Calculated properties

When a MgHg3SeTe3(11-20) slab (space group R3m) (d_slab = 11.3 Å) is calculated with WC, the valence band maximum below the vacuum level is 5.22 eV. When a Cd3S2Te(10-10) slab (space group P63mc) (d_slab = 11.1 Å) is calculated with r2SCAN+rVV10, the valence band maximum below the vacuum level is 5.36 eV.